Q: What does HSE give for Nb3Se (Pm-3n)?
A: The near-Fermi-level density of states (DOS, window half-width ≈ 0.2 eV) is 0.484 states/eV per atom.